Calculated properties

compound & space group & system & theory & remark & result \\
\hline
BaCuO₆I & #163 & - & PBEsol+DMFT & - & largest screened d-shell local moment in the paramagnetic phase 1.617 Bohr magnetons; maximum equal-time d-shell moment 1.701 Bohr magnetons \\
Co₂Cu₃NiAl₆ & #6 & - & PBEsol+DMFT & - & largest screened d-shell local moment in the paramagnetic phase 0.215 Bohr magnetons; maximum equal-time d-shell moment 1.316 Bohr magnetons; quasi-particle mass in units of the bare band mass 1.283 \\
CrHfF₆ & #139 & at 6 GPa & PBEsol+DMFT & - & largest screened d-shell local moment in the paramagnetic phase 3.906 Bohr magnetons; maximum equal-time d-shell moment 3.929 Bohr magnetons \\
Hf₅Mn₄Cu & #123 & uniaxial [110] strain of +2.4%, laterally clamped & PBEsol+DMFT & - & largest screened d-shell local moment in the paramagnetic phase 0.887 Bohr magnetons; maximum equal-time d-shell moment 2.090 Bohr magnetons; quasi-particle mass in units of the bare band mass 1.517 \\
3R-CuAlO₂ & - & - & PBEsol+DMFT & - & largest screened d-shell local moment in the paramagnetic phase 0.003 Bohr magnetons; maximum equal-time d-shell moment 0.364 Bohr magnetons \\
Mn₅Co & #47 & - & PBEsol+DMFT & - & largest screened d-shell local moment in the paramagnetic phase 0.366 Bohr magnetons; maximum equal-time d-shell moment 2.095 Bohr magnetons; quasi-particle mass in units of the bare band mass 1.493 \\
PdNi₆ & #166 & - & PBEsol+DMFT & - & largest screened d-shell local moment in the paramagnetic phase 0.437 Bohr magnetons; maximum equal-time d-shell moment 1.048 Bohr magnetons; quasi-particle mass in units of the bare band mass 2.499 \\
YNiIn₅ & #123 & - & PBEsol+DMFT & - & largest screened d-shell local moment in the paramagnetic phase 0.046 Bohr magnetons; maximum equal-time d-shell moment 0.965 Bohr magnetons; quasi-particle mass in units of the bare band mass 1.069 \\
MgLi5Mn3Ni3 & Imm2 & - & PBEsol+DMFT & - & largest screened d-shell local moment in the paramagnetic phase 3.650 Bohr magnetons; maximum equal-time d-shell moment 3.739 Bohr magnetons \\
Ni₃In₂Bi & #191 & - & PBEsol+DMFT & - & largest screened d-shell local moment in the paramagnetic phase 0.070 Bohr magnetons; maximum equal-time d-shell moment 0.966 Bohr magnetons; quasi-particle mass in units of the bare band mass 1.286 \\
Hf₂Mn₂N & #65 & at the lattice parameters of Hf₂Ti₂N & PBEsol+DMFT & - & largest screened d-shell local moment in the paramagnetic phase 3.290 Bohr magnetons; maximum equal-time d-shell moment 3.521 Bohr magnetons \\
PtNi₃S₆ & #148 & R-3 ordering, 12% unlike pairs & PBEsol+DMFT & - & largest screened d-shell local moment in the paramagnetic phase 0.235 Bohr magnetons; maximum equal-time d-shell moment 1.129 Bohr magnetons; quasi-particle mass in units of the bare band mass 1.322 \\
La2CuO4 & Cmce & -3% biaxial strain in the (001) plane & PBEsol+DMFT & - & largest screened d-shell local moment in the paramagnetic phase 0.800 Bohr magnetons; maximum equal-time d-shell moment 0.922 Bohr magnetons \\
RhCo₄Ni & #156 & - & PBEsol+DMFT & - & largest screened d-shell local moment in the paramagnetic phase 0.847 Bohr magnetons; maximum equal-time d-shell moment 1.642 Bohr magnetons; quasi-particle mass in units of the bare band mass 2.145 \\
Co₂NiIn & #123 & - & PBEsol+DMFT & - & largest screened d-shell local moment in the paramagnetic phase 1.256 Bohr magnetons; maximum equal-time d-shell moment 1.720 Bohr magnetons; quasi-particle mass in units of the bare band mass 4.171 \\
spinel MgTi₂O₄ & - & uniaxial strain ∥ [111]: -2.4% & PBEsol+DMFT & - & largest screened d-shell local moment in the paramagnetic phase 0.463 Bohr magnetons; maximum equal-time d-shell moment 1.367 Bohr magnetons; quasi-particle mass in units of the bare band mass 1.762 \\
MnCo2Al & P4/mmm & - & PBEsol+DMFT & - & largest screened d-shell local moment in the paramagnetic phase 3.275 Bohr magnetons; maximum equal-time d-shell moment 3.489 Bohr magnetons \\
NbNi₂ & #71 & - & PBEsol+DMFT & - & largest screened d-shell local moment in the paramagnetic phase 0.093 Bohr magnetons; maximum equal-time d-shell moment 1.748 Bohr magnetons; quasi-particle mass in units of the bare band mass 1.311 \\
ordered FePt₂Se₀.₅S₁.₅ & #8 & - & PBEsol+DMFT & - & largest screened d-shell local moment in the paramagnetic phase 0.486 Bohr magnetons; maximum equal-time d-shell moment 1.829 Bohr magnetons; quasi-particle mass in units of the bare band mass 1.334 \\
Fe₂Pd₈Ir & #12 & - & PBEsol+DMFT & - & largest screened d-shell local moment in the paramagnetic phase 2.970 Bohr magnetons; maximum equal-time d-shell moment 3.079 Bohr magnetons \\
V₃CoGaTe₈ & #160 & - & PBEsol+DMFT & doubtful: the cell's symmetry or starting geometry may have kept it from a lower structure & largest screened d-shell local moment in the paramagnetic phase 1.365 Bohr magnetons; maximum equal-time d-shell moment 2.263 Bohr magnetons; quasi-particle mass in units of the bare band mass 2.781 \\
Mn3CuAl4 & Pmmm & - & PBEsol+DMFT & - & largest screened d-shell local moment in the paramagnetic phase 1.989 Bohr magnetons; maximum equal-time d-shell moment 2.570 Bohr magnetons; quasi-particle mass in units of the bare band mass 3.650 \\
LaCoSi & #129 & - & PBEsol+DMFT & - & largest screened d-shell local moment in the paramagnetic phase 0.296 Bohr magnetons; maximum equal-time d-shell moment 1.408 Bohr magnetons; quasi-particle mass in units of the bare band mass 1.513 \\
MgLa2FeO6 & C2/m & at 6 GPa & PBEsol+DMFT & - & largest screened d-shell local moment in the paramagnetic phase 2.066 Bohr magnetons; maximum equal-time d-shell moment 2.353 Bohr magnetons \\
C₄H₁₀Br₂CuN₁₀ & #2 & at 2 GPa & PBEsol+DMFT & - & largest screened d-shell local moment in the paramagnetic phase 0.660 Bohr magnetons; maximum equal-time d-shell moment 0.834 Bohr magnetons \\
CoNi₂Pd & #123 & biaxial ε∥ = -2%, (001) plane & PBEsol+DMFT & - & largest screened d-shell local moment in the paramagnetic phase 1.286 Bohr magnetons; maximum equal-time d-shell moment 1.767 Bohr magnetons; quasi-particle mass in units of the bare band mass 2.712 \\
Ni₃Co & #194 & - & PBEsol+DMFT & - & largest screened d-shell local moment in the paramagnetic phase 1.218 Bohr magnetons; maximum equal-time d-shell moment 1.728 Bohr magnetons; quasi-particle mass in units of the bare band mass 2.487 \\
Mn₂Ni₃AlS₈ & #166 & - & PBEsol+DMFT & - & largest screened d-shell local moment in the paramagnetic phase 4.468 Bohr magnetons; maximum equal-time d-shell moment 4.538 Bohr magnetons \\
Rh5Pd & P-3m1 & - & PBEsol+DMFT & - & largest screened d-shell local moment in the paramagnetic phase 0.158 Bohr magnetons; maximum equal-time d-shell moment 1.322 Bohr magnetons; quasi-particle mass in units of the bare band mass 1.227 \\
MgPd₂O₃ & #12 & at the lattice parameters of MgNi₂O₃ & PBEsol+DMFT & - & largest screened d-shell local moment in the paramagnetic phase 1.419 Bohr magnetons; maximum equal-time d-shell moment 1.604 Bohr magnetons \\
Cu₃AgPb₂S₄Se₂ & #1 & at the lattice parameters of Cu₃AgSn₂S₄Se₂ & PBEsol+DMFT & - & largest screened d-shell local moment in the paramagnetic phase 0.024 Bohr magnetons; maximum equal-time d-shell moment 0.430 Bohr magnetons; quasi-particle mass in units of the bare band mass 1.009 \\
BaCr2O5 & Pmmn & - & PBEsol+DMFT & - & largest screened d-shell local moment in the paramagnetic phase 1.915 Bohr magnetons; maximum equal-time d-shell moment 2.285 Bohr magnetons \\